DFT results

r2SCAN+rVV10 shifted to the HSE06 gap gives ZrSnCl6 (space group P-31c) a RI at 589 nm (polarization ⊥ c) of 2.20 and an index of refraction along c at a wavelength of 589 nm of 1.97.

r2SCAN shifted to the HSE06 gap predicts that KGaH2 (space group Pnma) has an a-axis refractive index at 589 nm of 2.05, a nb(589 nm) of 3.63 and an index of refraction along c at a wavelength of 589 nm of 2.02.

r2SCAN+rVV10 shifted to the HSE06 gap predicts that AgHg2I (space group R3m) has a RI at 589 nm (polarization ⊥ c) of 3.10 and an index of refraction along c at a wavelength of 589 nm of 2.99.

r2SCAN shifted to the HSE06 gap gives Tl3Np2TiS6 (space group #12) an index of refraction at 589 nm along a principal axis tilted 3° from a of 1.43, a nb(589 nm) of 2.57 and a refractive index n for 589 nm light polarised almost normal to the a–b plane of 3.01.

r2SCAN+rVV10 shifted to the HSE06 gap gives MoTeS (space group R3m) a RI at 589 nm (polarization ⊥ c) of 5.27 and an index of refraction along c at a wavelength of 589 nm of 3.84.

r2SCAN+rVV10 shifted to the HSE06 gap gives CsScV2S7 (space group C2) a refractive index n for 589 nm light polarised almost normal to the a–b plane of 2.73, a nb(589 nm) of 2.95 and an index of refraction at 589 nm along a principal axis tilted 5° from a of 3.14.

r2SCAN shifted to the HSE06 gap gives SnP3O9 (space group #188) a RI at 589 nm (polarization ⊥ c) of 1.65 and an index of refraction along c at a wavelength of 589 nm of 0.00.

r2SCAN shifted to the HSE06 gap gives Ag2VO2(PO4) (space group C2/m) a nb(589 nm) of 2.11, an index of refraction along c at a wavelength of 589 nm of 2.15 and an a-axis refractive index at 589 nm of 2.34.

r2SCAN shifted to the HSE06 gap gives PbNpBO6 (space group #5) a RI (589 nm, ⊥ bc plane) of 2.37, an index of refraction along c at a wavelength of 589 nm of 2.48 and a nb(589 nm) of 2.85.

r2SCAN+rVV10 shifted to the HSE06 gap gives PdS6Br2 (space group P-1) an index of refraction at 589 nm along a principal axis tilted 11° from a of 2.36, a n(589 nm) at 36° from c of 2.83 and a n(589 nm) at 58° from c of 3.04.

r2SCAN shifted to the HSE06 gap gives CsRbTeF6 (space group #143) a RI at 589 nm (polarization ⊥ c) of 1.62 and an index of refraction along c at a wavelength of 589 nm of 1.55.

r2SCAN+rVV10 shifted to the HSE06 gap predicts that La3ZnAlSe7 (space group #173) has a RI at 589 nm (polarization ⊥ c) of 2.89 and an index of refraction along c at a wavelength of 589 nm of 2.75.